Calculated properties

initially clean cubic TaN(100) after adsorption of 20.8 O atoms per nm², reaction H2O(g) → O(surface) + H2(g), 0.77 nm² surface cell
functional: RPBE//r2SCAN+rVV10
remark: not checked against measurements; a rebuilt layer, which a real surface needn't reach; r2SCAN+rVV10's magnetism here may be an artefact; the slab may be too thin; the starting surface has a lower form
mean reaction energy (from zero up to this coverage): -1.51 eV

initially bare rutile GeO2(110), after replacing 3.7 O per nm² by S, reaction O(surface) + 1/2 S2(g) → S(surface) + 1/2 O2(g), 1.07 nm² cell
functional: RPBE//r2SCAN+rVV10
remark: not checked against measurements; a rebuilt layer, which a real surface needn't reach; sensitive to the slab's thickness
mean reaction energy (from zero up to this coverage): 1.63 eV

Ge(100)(2×1)-H (one H atop each dimer atom) with 0.8 Br per nm² substituted for H, reaction H(surface) + HBr(g) → Br(surface) + H2(g), 1.28 nm² surface cell
functional: RPA@PBEsol//r2SCAN+rVV10
remark: r2SCAN+rVV10 missed its lab check on metals
mean reaction energy (from zero up to this coverage): -0.88 eV

initially bare 4H-SiC(11-20), after adsorbing 11.2 H per nm², reaction 1/2 H2(g) → H(surface), 1.07 nm² cell
functional: r2SCAN+rVV10
remark: this method missed its lab check on metals
mean reaction energy (from zero up to this coverage): -1.30 eV
mean reaction energy (from 7.5 per nm² up to this coverage): -1.31 eV

HBr/a-Al2O3 (coverage 0.9 nm⁻², clean starting surface), reaction HBr(g) → HBr(surface, split or whole), 1.11 nm² surface cell
functional: RPBE//r2SCAN+rVV10
remark: not checked against measurements; a rebuilt layer, which a real surface needn't reach; one patch of a glass that a learned potential made
mean reaction energy (from zero up to this coverage): -2.04 eV

gold (100) surface, bare before adsorption, with 17.8 × 10¹⁴ F atoms/cm² adsorbed, reaction 1/2 F2(g) → F(surface), 1.34 nm² surface cell
functional: r2SCAN+rVV10
remark: this method missed its lab check; a rebuilt layer, which a real surface needn't reach
mean reaction energy (from zero up to this coverage): -1.85 eV
mean reaction energy (from 11.9 per nm² up to this coverage): -1.70 eV

originally adsorbate-free Si(100) with buckled dimer rows in p(2×2) order, with 5.1 I nm⁻² added by adsorption, reaction 1/2 I2(g) → I(surface), 1.18 nm² surface cell
functional: rev-vdW-DF2//r2SCAN+rVV10
remark: r2SCAN+rVV10 missed its lab check on metals
mean reaction energy (from zero up to this coverage): -1.81 eV
mean reaction energy (from 3.4 per nm² up to this coverage): -1.70 eV

α-quartz SiO2(0001) carrying 9.7 F/nm², where 1.4 O/nm² were each replaced by 2 F, reaction O(surface) + F2(g) → 2 F(surface) + 1/2 O2(g), 1.44 nm² surface cell
functional: rev-vdW-DF2//r2SCAN+rVV10
remark: not checked against measurements
mean reaction energy (from zero up to this coverage): -3.68 eV

Si0.5Ge0.5(100)-p(2×2) buckled dimers + 6.5 Cl/nm² (adsorbed on the bare surface), reaction Cl(g) → Cl(surface), 1.23 nm² surface cell
functional: r2SCAN+rVV10
remark: this method missed its lab check on metals; one random arrangement of the alloy
mean reaction energy (from zero up to this coverage): -3.84 eV

ruthenium (10-10) surface, bare before adsorption, with 2.2 × 10¹⁴ S atoms/cm² adsorbed, reaction S(g) → S(surface), 0.92 nm² surface cell
functional: rev-vdW-DF2//r2SCAN+rVV10
remark: r2SCAN+rVV10 missed its lab check; r2SCAN+rVV10's magnetism here may be an artefact
mean reaction energy (from zero up to this coverage): -6.06 eV

rhodium (100) surface, bare before adsorption, with 10.5 × 10¹⁴ Br atoms/cm² adsorbed, reaction 1/2 Br2(g) → Br(surface), 1.15 nm² surface cell
functional: rev-vdW-DF2//r2SCAN+rVV10
remark: r2SCAN+rVV10 missed its lab check; a rebuilt layer, which a real surface needn't reach; r2SCAN+rVV10's magnetism here may be an artefact
mean reaction energy (from zero up to this coverage): -1.55 eV
mean reaction energy (from 7.0 per nm² up to this coverage): -0.51 eV

niobium (110) surface, bare before adsorption, with 26.1 × 10¹⁴ O atoms/cm² adsorbed, reaction 1/2 O2(g) → O(surface), 0.92 nm² surface cell
functional: r2SCAN+rVV10
remark: this method missed its lab check; a rebuilt layer, which a real surface needn't reach
mean reaction energy (from zero up to this coverage): -4.68 eV
mean reaction energy (from 19.5 per nm² up to this coverage): -4.22 eV

rearranged form of bare monoclinic ZrO2(001), after replacing 2.8 O per nm² by 2 F each, reaction O(surface) + F2(g) → 2 F(surface) + 1/2 O2(g), 1.07 nm² cell
functional: HSE06//r2SCAN+rVV10
remark: not checked against measurements
mean reaction energy (from zero up to this coverage): -5.70 eV

initially bare rutile SnO2(110), after replacing 2.3 O per nm² by 2 F each, reaction O(surface) + 2 HF(g) → 2 F(surface) + H2O(g), 1.29 nm² cell
functional: RPA@PBEsol//r2SCAN+rVV10
remark: not checked against measurements; sensitive to the slab's thickness
mean reaction energy (from zero up to this coverage): -1.82 eV

β-Si3N4(10-10) surface with NH2 and NH densities of 4.5 and 4.5 per nm², after 3.0 HF per nm² were adsorbed, reaction HF(g) → HF(surface, split or whole), 1.32 nm² surface cell
functional: RPBE//r2SCAN+rVV10
remark: not checked against measurements
mean reaction energy (from zero up to this coverage): -1.25 eV
mean reaction energy (from 1.5 per nm² up to this coverage): -1.22 eV

initially bare Cu2O(111), after replacing 0.8 O per nm² by 2 Cl each, reaction O(surface) + 2 HCl(g) → 2 Cl(surface) + H2O(g), 1.24 nm² cell
functional: r2SCAN+rVV10
remark: not checked against measurements; a rebuilt layer, which a real surface needn't reach; its electronic state is in doubt
mean reaction energy (from zero up to this coverage): -3.22 eV